Calculated properties

Compound	Case	Method	Remark	out-of-plane polar offset Δz(cation–anion) at cation plane 1 [angstrom]	out-of-plane polar offset Δz(cation–anion) at cation plane 2 [angstrom]	out-of-plane polar offset Δz(cation–anion) at cation plane 3 [angstrom]	out-of-plane polar offset Δz(cation–anion) at cation plane 4 [angstrom]	out-of-plane polar offset Δz(cation–anion) at cation plane 5 [angstrom]	out-of-plane polar offset Δz(cation–anion) at cation plane 6 [angstrom]
ferroelectric t-PbTiO3(001) (P4mm) between (001)-oriented platinum plates with no voltage across them	17 cation planes thick, ending in PbO, fcc Pt strained to fit the film, abrupt single-domain model, planes counted from the interface that the polarization points away from	r²SCAN+rVV10	not checked against measurements	0.47	0.31	0.45	0.33	0.45	0.33
a shorted capacitor of polar (Pca21) Hf0.5Zr0.5O2 (111) between Ru(0001) electrodes	6 cation planes thick, ordered alloy, hcp Ru strained to fit the film, abrupt single-domain model, polarization counted from cubic fluorite, polarized from bottom to top, with one O vacancy just above cation plane 4 from the bottom (by its place in the cubic fluorite), on a site that is threefold in the bulk, one per 45 Å², neutral cell, planes counted from the interface that the polarization points away from	r²SCAN+rVV10	not checked against measurements	0.12	0.15	0.15	0.16	0.25	0.31